Simulation summary

## tetragonal Sr2MgWO6 [I4/m], +1% uniaxial strain along [001], other dimensions held
SevenNet-l3i5 (machine-learned potential) results
energy relative to the unstrained cell: 0.829 meV/atom
uniaxial stress, positive in tension: 2.015 GPa

## monoclinic Ca2Ti2MnO8 [C2/m], -1% biaxial strain in the (001) plane
PET-OMat-S (machine-learned potential) results
energy relative to the unstrained cell: 1.464 meV/atom
mean in-plane stress, positive in tension: -1.897 GPa